Crystal & Symmetry & Theory & Result & measured \\
\hline
Sc$_4$RhInGa$_2$ & R$\bar{3}$m, #166 & DFT (r2SCAN) & average volume per atom 19.1 Å³/atom & - \\
ZrCrAl$_4$ & Pmma, #51 & DFT (r2SCAN) & unsigned quadrupole coupling constant (QCC) of Cr 1.31 MHz; highest Cr NQR frequency 0.697 MHz & - \\
K2TeCl4 & I4/mmm & r2SCAN+rVV10 & principal component of the electric field gradient at the potassium site 0.21 ×10²¹ V/m²; (V$_{xx}$ − V$_{yy}$)/V$_{zz}$ at the K site 0.00; unsigned quadrupole coupling constant (QCC) of K 0.308 MHz; highest K NQR frequency 0.154 MHz; principal component of the electric field gradient at the tellurium site -162 ×10²¹ V/m²; (V$_{xx}$ − V$_{yy}$)/V$_{zz}$ at the Te site 0.00 & - \\
FrPdIO$_6$ & P312, #149 & DFT (r2SCAN) & effective mass of electrons in the (001) plane 2.1 m0; effective mass of electrons along the crystallographic c axis 11 m0 & - \\
RbTlO2 & R-3m & DFT (r2SCAN) & mean Bader effective charge Q$_B$ of Rb 0.83 e; mean Bader effective charge Q$_B$ of Tl 1.50 e; mean Bader effective charge Q$_B$ of O -1.16 e & - \\
Ba$_2$Fe(HP$_2$O$_7$)(P$_2$O$_7$) & P1, #1 & hybrid DFT (HSE06) & theoretical energy gap 4.02 eV & - \\
VMnRhIr & Pmmm & DFT (r2SCAN) & V spin moment magnitude (with SOC) 1.18 Bohr magnetons; Mn spin moment magnitude (with SOC) 3.33 Bohr magnetons; total spin magnetic moment with spin-orbit coupling 2.13 μB per formula unit & - \\
Sr$_6$PN$_2$I$_3$ & C2/m, #12 & r2SCAN+rVV10 & electron effective mass 0.55 m0 & - \\
Rb$_2$GaNpBr$_6$ & P2$_1$/c, #14 & r2SCAN+U & energy above the hull (EAH) 64 meV per atom; D$_{calc}$ 4.21 g/cm3 & - \\
MgGa$_2$H$_2$F$_6$ & P$\bar{3}$m1, #164 & r2SCAN+rVV10 & energy above the hull (EAH) 81 meV per atom; crystal binding energy relative to isolated atoms 4.03 eV/atom; D$_{calc}$ 2.99 g/cm3 & - \\
Ti$_3$Sb$_2$(PO$_4$)$_6$ & R3, #146 & DFT (r2SCAN) & effective mass of electrons along the crystallographic c axis 41 m0 & - \\
GdRh$_3$C & Pm$\bar{3}$m, #221 & DFT (r2SCAN) & B$_0$ 210 GPa & - \\
Mg2MnPd5 & Pbam & DFT (r2SCAN) & occupation n_3d per Mn atom 5.4; Mn 3d-band center vs. E$_F$ (occupied states) -3.11 eV; occupation n_4d per Pd atom 9.5; Pd 4d-band center vs. E$_F$ (occupied states) -2.76 eV & - \\
YIr$_2$GaB & Cmcm, #63 & DFT (r2SCAN) & theoretical E$_g$^SOC 0.00 eV & - \\
TaV14W & Cmmm & DFT (r2SCAN) & average volume per atom 13.9 Å³/atom & - \\
Cu$_3$Al & Pmmm, #47 & DFT (r2SCAN) & E$_{form}$ -0.15 eV/atom & Cu3Al (phase not stated): formation enthalpy -16.8 kcal/mol (298 K) \\
La$_6$GeAs$_3$Cl$_2$ & C2/m, #12 & r2SCAN+rVV10 & E$_{form}$ -1.84 eV/atom & - \\
Y$_2$Ni$_2$Sn & P4/mbm, #127 & DFT (r2SCAN) & hyperbolic bandwidth 0.00 eV; average interband dielectric loss factor ε″ over the 800–2500 nm band 38 & - \\
FeCo$_2$Pt$_9$ & P4/mmm, #123 & DFT (r2SCAN) & resistivity–mean free path product along the worst axis 10.2 ×10⁻¹⁶ Ω m²; current spin polarization 32 % & - \\
Ta$_2$Nb$_2$Ru & I4/mmm, #139 & DFT (r2SCAN) & Drude plasma energy ħΩ_p 5.61 eV; rms band velocity at the Fermi level 6.10 ×10⁵ m/s; λ × ρ$_0$ 10.2 ×10⁻¹⁶ Ω m²; lowest free-carrier plasma energy 3.87 eV; ħω_p (max) 6.30 eV; figure of merit ρλ along the optimal transport axis 7.89 ×10⁻¹⁶ Ω m² & - \\
Ac$_3$Cu$_2$CmO$_8$ & P4mm, #99 & hybrid DFT (HSE06) & theoretical energy gap 0.94 eV & - \\
K$_2$Pt(SeO$_3$)$_2$ & C2/m, #12 & r2SCAN+rVV10 & occupation n_3p per K atom 6.0; normalized first moment of the occupied K 3p projected density of states about the VBM -13.14 eV; occupation n_5d per Pt atom 8.3; normalized first moment of the occupied Pt 5d projected density of states about the VBM -1.79 eV; occupation n_4p per Se atom 2.1; normalized first moment of the occupied Se 4p projected density of states about the VBM -5.78 eV & - \\
Pd$_6$Ga$_2$B & Fm$\bar{3}$m, #225 & DFT (r2SCAN) & L* 85; a* coordinate in CIELAB color space -1; b* value 11; colour coordinate C* (CIELAB) 11 & - \\
TaMnCoRu & F$\bar{4}$3m, #216 & r2SCAN + SOC & orbital moment μ$_L$ of Ta for spins parallel to the a axis 0.005 Bohr magnetons; orbital moment μ$_L$ of Mn for spins parallel to the a axis 0.016 Bohr magnetons; orbital moment μ$_L$ of Co for spins parallel to the a axis 0.056 Bohr magnetons; orbital moment μ$_L$ of Ru for spins parallel to the a axis -0.004 Bohr magnetons & - \\
Pd$_6$PtAu$_5$ & Immm, #71 & DFT (r2SCAN) & Drude plasma energy ħΩ_p 4.43 eV; rms band velocity at the Fermi level 3.60 ×10⁵ m/s; λ × ρ$_0$ 11.4 ×10⁻¹⁶ Ω m²; lowest free-carrier plasma energy 4.23 eV; ħω_p (max) 4.68 eV; figure of merit ρλ along the optimal transport axis 10.4 ×10⁻¹⁶ Ω m² & - \\
RbNpI2Br6 & P-1 & r2SCAN+rVV10 & electron DOS mass m$_{de}$ 5.8 m0; effective density of states for electrons at T = 300 K 3.5e+20 cm^-3; energy separation to the next conduction band of the same spin 0.06 eV; effective mass of a hole (m*$_h$) 11 m0; hole DOS mass m$_{dh}$ 10 m0; valence band effective density of states N$_v$ at 300 K 8e+20 cm^-3 & - \\
TaCo$_4$Au & F$\bar{4}$3m, #216 & DFT (r2SCAN) & d ln μ/d ln V of the magnetic moment μ 1.05; hydrostatic bulk modulus 211 GPa & - \\
Na$_3$LaY$_2$Te$_6$ & C2/m, #12 & r2SCAN+rVV10 & bandgap pressure coefficient α$_P$ -71.6 meV/GPa; theoretical volume deformation potential of the band gap a$_V$ 2.31 eV; theoretical direct-gap volume deformation potential a$_V$ 1.38 eV; hydrostatic bulk modulus 32.2 GPa & - \\
Nb$_3$Au & Cmmm, #65 & DFT (r2SCAN) & Drude plasma energy ħΩ_p 5.59 eV; rms band velocity at the Fermi level 5.46 ×10⁵ m/s; λ × ρ$_0$ 9.47 ×10⁻¹⁶ Ω m²; lowest free-carrier plasma energy 4.61 eV; ħω_p (max) 6.22 eV; figure of merit ρλ along the optimal transport axis 7.09 ×10⁻¹⁶ Ω m² & - \\
Mn$_2$RuPt$_9$ & P4/mmm, #123 & DFT (r2SCAN) & resistivity–mean free path product along the worst axis 13.9 ×10⁻¹⁶ Ω m²; current spin polarization 23 % & - \\
Ba$_2$CaCo$_2$O$_6$ & R$\bar{3}$m, #166 & hybrid DFT (HSE06) & theoretical direct band gap 3.56 eV & - \\
KSc$_2$InS$_4$ & P$\bar{6}$m2, #187 & DFT (r2SCAN) & energy separation between the two highest valence bands 0.68 eV & - \\